Simulation summary

1. reedmergnerite (NaSi3BO8): diffusion Monte Carlo on cohesion (with LDA's fixed nodes) cohesive energy by diffusion Monte Carlo 6.28 eV per atom